Calculated properties

NbW2MoSe8 (Pmm2), +1.5% uniaxial strain along [001]
functional: PBE+D3(BJ)
a: 3.307 Å
unit-cell parameter b: 12.60 Å
lattice constant c: 5.834 Å
volumetric mass density: 8.115 g/cm3
nearest-neighbor distance averaged over all atoms: 2.543 Å
smallest first-neighbour distance of selenium: 2.536 Å

Be2TaVC2 (P-6m2)
functional: DFT-PBEsol
a: 3.077 Å
lattice constant c: 6.262 Å
volumetric mass density: 8.862 g/cm3
nearest-neighbor distance averaged over all atoms: 1.964 Å
smallest first-neighbour distance of vanadium: 2.290 Å
maximum first-shell V–neighbour separation r$_{max}$: 2.358 Å

orthorhombic Mn$_2$Fe$_2$PdNi$_{11}$ (Amm2), +1% (100) biaxial strain
functional: DFT-PBEsol
a: 3.483 Å
unit-cell parameter b: 14.30 Å
lattice constant c: 7.144 Å
volumetric mass density: 9.086 g/cm3
nearest-neighbor distance averaged over all atoms: 2.457 Å
smallest first-neighbour distance of iron: 2.446 Å

Fe2PtNi5 (P4/mmm)
functional: DFT-PBEsol
a: 3.574 Å
lattice constant c: 7.068 Å
volumetric mass density: 11.04 g/cm3
nearest-neighbor distance averaged over all atoms: 2.478 Å